Within r²SCAN+rVV10, a regular Si-Si bond near the Si(001)/SiO2 interface (nitrided SiO2) (1.2 Å into the Si from interface 1, total charge 0, reaction: Si-Si + HCl → Si-Cl + H-Si) (remark: one path at one site in one model; a route with other bond changes is lower; more than one step, with one saddle converged; not checked against measurements) is found to have an energy at the top of the minimum-energy path relative to the unreacted neutral site and isolated HCl of 1.18 eV.